Calculated properties

- dried amorphous SiO2, with strained, exposed Si and 1.4 free OH per nm², C atom (in C2H6N; bonded to 3 H and N; one of 2 alike) of reacted SiH(NMe2)3 (split into C4H13N2Si (on O) and C2H6N (on Si)), coverage 0.69 per nm²: r²SCAN on r²SCAN+rVV10 geometries (remark: one small patch, and a learned potential made the glass; the surface is metastable, as it has a lower form; other products may be lower) C Bader charge (ground state) 0.34 e, C Bader charge (core-hole state, incl. hole charge) -0.75 e, Bader electrons gained by the adsorbate upon core-hole creation (overestimates the charge transfer) 0.10, initial-state C 1s CLS range over like atoms (max − min) 0.24 eV
- oxidative addition reaction W(CO)₅ + SiH₂Cl₂ → WH(SiHCl₂)(CO)₅ in the gas phase: ωB97M-V//ωB97X-D3(BJ) (remark: this method missed its lab check on transition metals' reaction enthalpies; the bond is only partly broken in the product) heat of reaction ΔH at 298 K -104.2 kJ/mol, molar Gibbs energy change on reaction at 100 °C and a pressure of 1 bar -41.1 kJ/mol, molar Gibbs energy change on reaction at 200 °C and a pressure of 1 bar -23.2 kJ/mol, molar Gibbs energy change on reaction at 300 °C and a pressure of 1 bar -5.4 kJ/mol, molar Gibbs energy change on reaction at 400 °C and a pressure of 1 bar 12.4 kJ/mol
- H-terminated Si(100)-(2×1) (one H per dimer atom), etch step (*O)(*Si)(*SiH)SiH + HCl(g) → (*O)(*SiH)SiHCl + *SiH (HCl breaking the Si-Si back bond; O inserted in one of its back bonds), 1.18 nm² cell: r²SCAN+rVV10 (remark: this method missed its lab check on barriers) E_a (from the adsorbed state) 1.46 eV, E(TS) − E(separated reactants) 1.29 eV, activation energy of the reverse reaction 2.23 eV, effective barrier (largest energy rise from an earlier to a later state along the pathway) 1.46 eV
- otherwise hydrogen-terminated 4H-SiC(112̄0) surface, band of the Si-H stretch of SiH bonded to three C (the higher in wavenumber of 2 such; 2 modes per cell) at the reacting site after the step SiH4(g) → SiH3* + H* (at two bonded surface atoms (bare Si and bare C)), 1.1 nm² cell: r²SCAN+rVV10 (remark: the product may have lower forms) min. harmonic freq. in the band 2224 cm^-1, highest harmonic frequency in the band 2237 cm^-1
- polar Pca2₁ Hf₀.₅Zr₀.₅O₂ containing Ca on 3.12% of cation sites together with compensating O-site vacancies on 1.56% of O sites, (111) film at 0% biaxial strain, one quasi-random Zr16Hf15CaO63 cell, single domain, axis 1 the long one and 3 along the polarization as counted from fluorite: r²SCAN (remark: not checked against measurements) effective piezoelectric coefficient d33,f of a clamped film along the film normal -2.35 pm/V
- HfO₂ in the orthorhombic Pbcn structure with 3.12% Ce substitution on the cation sublattice, stress-free, one quasi-random Hf31CeO64 cell: r²SCAN+rVV10 minimum pseudocubic lattice parameter 4.924 Å, b_pc (a_pc ≤ b_pc ≤ c_pc) 5.211 Å, longest pseudocubic axis 5.708 Å
- clean monoclinic ZrO₂(1̄11) slab, surface O atom (bonded to H and 2 Zr; 0.1 Å above the adsorbate-free surface's top heavy atom) beside reacted HCOOH (split into CHO2 (on Zr) and H (on O)), coverage 0.75 per nm²: PBEsol ΔSCF on r²SCAN+rVV10 geometries (remark: its lab check passed, but had no case like this; other products may be lower) O 1s XPS peak position on a binding-energy scale zeroed at the adsorbate-free surface's vacuum level and calibrated with one measured line 536.76 eV, O 1s relative binding energy (substrate line set to zero) 1.42 eV
- NiPdAs (P6̄2m, no. 189), r2SCAN structure: LAK average Fermi velocity 4.36 ×10⁵ m/s
- gaseous Me2S2⁺, doublet, cation of: dimethyl disulfide: ωB97X-D3(BJ) r(C–H) 1.090 Å, r(C–S) 1.800 Å, R_S–S 1.967 Å
- AlHF* → AlH* + F* on Ir(111): harmonic transition-state theory on rev-vdW-DF2 (remark: this method missed its lab check on barriers; a bond is so stretched that an adsorbate may be little more than its pieces) log10 of the rate constant of the forward reaction in s⁻¹ at 200 °C -12.6, log10 of the rate constant of the forward reaction in s⁻¹ at 300 °C -8.2, log10 of the rate constant of the forward reaction in s⁻¹ at 400 °C -5.1
- transition state of oxygen in-diffusion at the aluminum-terminated Al₃Ta(110) surface, 1.4 O atoms/nm², between its most stable site up to 2.15 Å deep and that 2.15 to 4.3 Å deep: rev-vdW-DF2 vertical position of O above the clean surface's outermost atoms -1.03 Å, nearest O–Al separation 1.85 Å, nearest O–Ta separation 2.07 Å, O Bader charge -1.73 e
- interstitial Cl in amorphous In-Ga oxide (In:Ga = 3:1), mean over sites, Fermi level at the conduction band minimum, against ½Cl2: r²SCAN (remark: a learned potential made the glass; not checked against measurements) E_form, charge state -1 0.01 eV
- gas-phase reaction Mo(cyclo[CH2CHCHCHCHCHCH])(CO)2 + SiF(OH)(OSiH3)2 → MoH(cyclo[CH2CHCHCHCHCHCH])(OSiF(OSiH3)2)(CO)2, second reactant: a molecular model of a silanol beside a fluoride; surface modeled: silica: ωB97X-D3(BJ) (remark: a species has a lower, rearranged form) Hirshfeld charge on Mo in the product 0.43 e
- gas-phase reaction Se(SiH3)2 → Se(SiH3) + SiH3: PBE0-D3(BJ) enthalpy of bond dissociation at 298 K 313.9 kJ/mol, ΔrS(298 K, 1 bar) 150 J/(mol K)
- gas-phase dissociative electron attachment e⁻ + SnCpCl3 → SnCpCl2 + Cl⁻: PBE0-D3(BJ)//ωB97X-D3(BJ) (remark: not checked against measurements) thermodynamic threshold energy at 0 K 0.01 eV
- bond-breaking step Al(N(CH₃)₂)I2_ads → Al(N(CH₃)₂)I_ads + I_ads on the Al/Sc-terminated Al₃Sc(111) slab: harmonic transition-state theory on rev-vdW-DF2 (remark: this method missed its lab check on barriers) log10 of the rate constant of the forward reaction in s⁻¹ at 200 °C 11.2, log10 of the rate constant of the forward reaction in s⁻¹ at 300 °C 11.4, log10 of the rate constant of the forward reaction in s⁻¹ at 400 °C 11.5, log10 k_b (s⁻¹ per site, unit coverages) at 300 °C 10.5, log₁₀ of the surface reaction probability per collision from the gas phase at 300 °C 0.0
- SiN(CH₃)₂* + H* → HN(CH₃)₂* + Si* on CoSi₂ (111), Si-terminated surface: harmonic transition-state theory on rev-vdW-DF2 (remark: this method missed its lab check on barriers) 200 °C forward rate constant per site at unit coverages, log10(k/s⁻¹) 2.8, 300 °C forward rate constant per site at unit coverages, log10(k/s⁻¹) 4.7, 400 °C forward rate constant per site at unit coverages, log10(k/s⁻¹) 6.0, log10 k_b (s⁻¹ per site, unit coverages) at 300 °C 6.9
- an isolated pair of neutral Nb and Sb atoms, lowest electronic state found, head-on collision, by centre-of-mass energy: scalar-relativistic LDA (remark: not checked against measurements) turning-point distance for a collision energy of 1000 eV 0.701 Å, turning-point distance for a collision energy of 3000 eV 0.4997 Å
- gaseous RuHCl, name: chlorohydridoruthenium: B2GP-PLYP-D3(BJ)//ωB97X-D3(BJ) (remark: not checked against measurements; a ground state's spin is unsure) vertical ionization energy 9.78 eV, IE_ad 8.43 eV, EA (vertical) 2.19 eV, EA_ad 2.29 eV
- O-precovered Ru(0001) (0.25 ML, hcp sites, 2×2), F atom (bonded to 2 Ru of the surface) of reacted SF6 (split into F3S (with no bond to the surface) and 3 × F (on Ru)), coverage 0.99 per nm²: RPBE ΔSCF on r²SCAN+rVV10 geometries (remark: not checked against measurements; other products may be lower) F 1s XPS chemical shift referenced to F bonded to S in the free SF₆ molecule after addition of the adsorbate-free surface's work function -6.64 eV
- the reaction AlHI2* → AlHI* + I* on Al/Ir-terminated IrAl(110): harmonic transition-state theory on optB88-vdW//rev-vdW-DF2 (remark: the same calculation in rev-vdW-DF2 missed its lab check on barriers; the barrier may be too low, as DFT didn't follow the whole path) log₁₀ of the surface reaction probability per collision from the gas phase at 300 °C 0.0
- Al-doped zinc-blende Ga₀.₇₅Sc₀.₂₅N (8.33% of cations replaced), stress-free, one quasi-random Ga32Sc12Al4N48 cell: PBEsol (remark: the same calculation in HSE06 missed its lab check) calculated band gap E_g (counting any defect levels) 2.48 eV
- NH₃-assisted hydrolysis of the Si–N bond in the silicon nitride cluster model Si(OH)₃-N(SiH₃)₂ in aqueous solution, 3 further explicit waters, etchant at 1 mol/L, associative path: PBE0-D3(BJ)/SMD//B3LYP-D4 (remark: this method missed its lab check; ωB97M-V's Si-N barriers are far below those from measured etch rates) Gibbs energy of activation at 25 °C taken as the largest increase from the reactants or any preceding minimum 70.4 kJ/mol, log10(k_Eyring/s⁻¹) per bond at 25 °C with 1 mol/L etchant 0.5
- adsorbed SiClF₂ on Si-terminated C54-TiSi₂(111): r²SCAN+rVV10//rev-vdW-DF2 (remark: the same calculation in rev-vdW-DF2 missed its lab check) E_f (vs. HF(g), SiH₄(g), HCl(g), H₂(g)) -4.14 eV